* Ga3 In1 Se3 Te1 (space group P3m1), (0001) biaxial strain, ε = +1.5%: PBE+D3(BJ) (remark: without LO-TO splitting) highest optical phonon frequency at Γ 289 cm-1